PBEsol run on charge-compensated Ga-doped tetragonal ZrO2 (P42/nmc) with Ga on 6.25% of cation sites and vacancies on 1.56% of O sites, clamped to the polar phase's (111) plane at 0% biaxial strain, in its own lowest orientation, one quasi-random Zr30Ga2O63 cell (remark: not checked against measurements) finished: mean optical dielectric constant = 5.49
RPBE on r2SCAN geometries run on substitutional yttrium on an tantalum site in a-Ta2N, mean over sites (remark: not checked against measurements; a learned potential made the glass; some hops end in hardly any well; only 1 site gave a value; sites were chosen for an easy hop of the host's atom) finished: activation energy offset from tantalum self-diffusion by vacancy hopping (migration energy difference minus vacancy binding energy) = -1.38 eV
B2GP-PLYP-D3(BJ)//ωB97X-D3(BJ) run on gaseous Ti(OiPr)2⁻, doublet, anion of: diisopropoxotitanium (remark: spin-contaminated) finished: electronic energy of the quartet relative to the doublet = 0.64 eV
r2SCAN-D4//ωB97X-D3(BJ) run on gas-phase ion-pair formation e⁻ + SiH2=NH → SiH2N⁺ (rearranged) + H⁻ + e⁻, parent molecule: silanimine (remark: not checked against measurements) finished: E_th (thermochemical, 0 K) = 11.12 eV
r2SCAN+rVV10 run on pseudomorphic Cu/Au(100), 2 monolayers finished: work function = 4.50 eV, d_min between first-ML atoms and substrate Au = 2.67 Å, q_Bader per atom (first layer) = 0.16 e, magnitude of the Hirshfeld spin population N↑ − N↓ per atom in the top layer = 0.00 μ_B, E_d − E_F of the surface layer = -2.21 eV
optB86b-vdW on r2SCAN geometries run on ditantalum nitride (No. 162), Al dissolved, rich limits set by the pure elements or spontaneous vacancies, ignoring other compounds (remark: the same calculation in r2SCAN missed its lab check) finished: Q (V_Ta mechanism, equilibrium, Ta-rich, from the most stable site) = 6.00 eV, N-rich equilibrium activation enthalpy of diffusion via V_Ta, with its most stable site as the zero of energy = 4.45 eV
HSE06-D3//r2SCAN+rVV10 run on EtNH2 adsorbed on hydroxylated monoclinic ZrO2(-111), with 4.5 bridging OH per nm², coverage 0.75 per nm², intact (remark: not checked against measurements) finished: adsorption energy, negative when adsorption is favourable = -1.41 eV
HSE06 on r2SCAN geometries run on amorphous phase of In-Ga-Zn-O with 3:1:2 cation stoichiometry, O atom (bonded to 3 In and 1 Zn at 2.06 to 2.24 Å), defect-free, quenched sample 1 (remark: such values missed their lab check; a learned potential made the glass; the sign means little, as η is near 1) finished: ¹⁷O C_Q = 1.37 MHz
RPBE//rev-vdW-DF2 run on nickel monosilicide (No. 62), (201) slab, outer planes as cut: Ni/Si/Si/Ni at depths of 0.0/0.4/0.6/1.0 Å, axes: 5.2 × 3.4 × 5.6 Å (remark: not checked against measurements) finished: work function = 4.63 eV [experimental value: NiSi (Pnma): work function 4.82 eV]
r2SCAN on HSE06 geometries run on monoclinic hafnium oxide, Hf-site Ni, charge 0, spin 1, about C1 symmetry, nucleus: O with 1 Ni at 2.18 Å and 2 Hf at 2.21 to 2.25 Å, 2.18 Å from the atom with the most spin (remark: the ground state is unsure) finished: ¹⁷O quadrupole coupling constant = -13.4 MHz, N↑ − N↓ in the atom's Voronoi cell = 0.889 electrons
PBEsol ΔSCF on r2SCAN+rVV10 geometries run on silicon (100) surface (2×1) whose dimers each carry one hydrogen atom and one OH group, with all the groups on the same side of the row, O atom (in CO; bonded to C) of reacted CO (inserted into a surface Si-Si bond), coverage 0.85 per nm² (remark: not checked against measurements; other products may be lower; less sure, as electrons probably drifted into a level that the hole pulls down) finished: ΔBE(O 1s) vs. O bonded to C in CO(g) = -7.37 eV
HSE06 run on 4H-SiC (P63mc), Be on C's site, in its lowest form at each charge (remark: the same atoms are lower as another defect; the spin is unsure; not checked against measurements) finished: acceptor ionization energy (0/−) = 1.73 eV, pressure coefficient of the (0/-1) transition level relative to the valence band maximum = 4 meV/GPa, pressure coefficient of E_C − ε(0/-1) = -1 meV/GPa [experimental value: SiC (6H, P63mc): defect level above the valence band 0.6 eV (for Be, acceptor, deep Be centres with adjacent C vacancy)]
PBEsol ΔSCF on r2SCAN+rVV10 geometries run on CoSi2(111) (bare, Si-Co-Si termination), surface Co atom (bonded to 7 Si, and to Si of the adsorbate; 0.5 Å below the adsorbate-free surface's top heavy atom; one of 2 alike) beside reacted trisilylamine (split into H7NSi3 (on Co and Si), H (on Co) and H (on Co and Si)), coverage 0.91 per nm² (remark: its lab check passed, but had no case like this; its calibration, in a metal, may not carry over; other products may be lower) finished: Co 2p3/2 core-electron binding energy (CEBE) from E_F on a scale anchored to one measured line = 778.88 eV
HSE06 run on O vacancy with 2 added H near the a-SiO2/a-InGaZnO4 interface (model 2), 0.5 Å into the amorphous SiO2 from interface 2 (remark: one site in one model; the passivant doesn't stay bonded at the defect) finished: M_tot (spin) for charge state +4 = 0.00 μ_B
HSE06 run on TaNiP (No. 62), r2SCAN structure, axes b < a < c finished: product of bulk resistivity and electron mean free path for current along a, with constant mean free path = 46.5 ×10⁻¹⁶ Ω m², ρλ along the b axis at constant λ = 46.7 ×10⁻¹⁶ Ω m², c-axis ρ₀λ figure of merit in the constant-mean-free-path approximation = 45.8 ×10⁻¹⁶ Ω m², constant-mean-free-path ρλ (harmonic mean over the three principal axes) = 46.3 ×10⁻¹⁶ Ω m²
r2SCAN+rVV10 run on bare W(110), O atom (bonded to 3 W of the surface) of reacted acetic acid (split into C2H4O (on W) and O (on W)), coverage 0.88 per nm² (remark: other products may be lower) finished: distance from O to the nearest surface W atom = 2.00 Å, largest O(adsorbate)–W(surface) bond distance = 2.12 Å, height above the topmost non-hydrogen atom of the adsorbate-free surface = 1.2 Å
B3LYP-D4/C-PCM run on intermediate 2 of the aqueous InCl2(H2O)-PH2 + HF reaction (In-P bond breaking, cluster model of InP), 3 further explicit waters, etchant at 1 mol/L, a path on which the metal first binds the new group; at this point: with the bond whole and a new group other than water on the metal finished: length of the In–P bond to the leaving group = 2.686 Å, length of the new In-F bond = 2.094 Å, new bond–leaving group bond angle = 169 degrees
B2GP-PLYP-D3(BJ)//ωB97X-D3(BJ) run on H⁺ fragment ion production via e⁻ + WHF3 → WF3 + H⁺ + 2e⁻ in the gas phase (remark: not checked against measurements; a ground state's spin is unsure) finished: E_th (thermochemical, 0 K) = 16.38 eV
scalar-relativistic r2SCAN run on isolated neutral Si–Au atom pair, lowest electronic state found, positive if the Au end is positive finished: dipole at 2 Å internuclear separation = 0.55 D
PBEsol run on amorphous SiO2 with 4.1 OH/nm², band of the O-H stretch of hydrogen-bonded OH bonded to Si (one mode per cell) at the reacting site after the step O-H* + O-SiH3* → (O)2SiH2* + H2 (earlier: SiH3(NiPr2) binds at O-H and loses NiPr2 as HNiPr2), 1.5 nm² cell (remark: one small patch, and a learned potential made the glass; the product may have lower forms) finished: average length of the stretching bonds = 0.984 Å
r2SCAN+rVV10//rev-vdW-DF2 run on the reaction CH2C(O)CHCO* → CHC(O)CHCO* + H* on Co(0001) (remark: the same calculation in rev-vdW-DF2 missed its lab check) finished: E_a from the adsorbed reactant = 1.13 eV
PBEsol ΔSCF on r2SCAN+rVV10 geometries run on TiN(111) with a mixed O/OH termination (O:OH = 2:1) filling all sites of the next N layer, surface Ti atom (bonded to 3 O, and to 2 O of the adsorbate; 0.8 Å above the adsorbate-free surface's top heavy atom) beside reacted O3 (split into O (on Ti) and O2 (on Ti)), coverage 1.08 per nm² (remark: its lab check passed, but had no case like this; an idealized termination; its calibration, in a metal, may not carry over; other products may be lower) finished: Ti 2p3/2 core-electron binding energy (CEBE) from E_F on a scale anchored to one measured line = 455.88 eV
ωB97M-V//r2SCAN+rVV10 run on bulk GaF3 (R-3c), etch reaction GaF3(s) + HI(g) → GaF2I(g) + HF(g) (remark: only r2SCAN+rVV10 has a lab check's verdict) finished: overall reaction energy per atom removed = 2.11 eV
r2SCAN+rVV10 run on shorted FeCAP made of (111)-oriented Pca21 Hf0.5Zr0.5O2 and Ru(0001) electrodes, 6 cation planes thick, ordered alloy, hcp Ru strained to fit the film, abrupt single-domain model, polarization counted from cubic fluorite, with 1 O added for each outermost cation at its top interface, polarized away from the top interface, at the interface that the polarization points away from (remark: not checked against measurements; the film reconstructed here) finished: N_contacts/A for Zr(film)–Ru(electrode) = 4.4 per nm², shortest Zr(film)–Ru(electrode) distance = 3.71 Å, mean contact distance between the film's zirconium and the electrode's ruthenium atoms = 3.75 Å